[DFT (r2SCAN)] RuSi (Pm-3m), under a constant hydrostatic tension of 2 GPa, in shear on (110) along [001], other stresses relaxed, stress and strain counted from the hydrostatic state (remark: past the first instability in r2SCAN): d(Ru–Si) of the most stretched bond at shear strain γ = 14% = 2.742 Å, d(Ru–Si) of the most stretched bond at shear strain γ = 17.5% = 2.811 Å, d(Ru–Si) of the most stretched bond at shear strain γ = 21% = 2.883 Å, d(Ru–Si) of the most stretched bond at shear strain γ = 24.5% = 2.957 Å, d(Ru–Si) of the most stretched bond at shear strain γ = 28% = 3.031 Å, d(Ru–Si) of the most stretched bond at shear strain γ = 31.5% = 3.105 Å